With RPBE, we obtain for Cu_i migration along the (10-13) twin boundary of WC-structure TaN (remark: not checked against measurements) a segregation energy relative to the same defect in bulk TaN (negative = favourable) of -5.26 eV.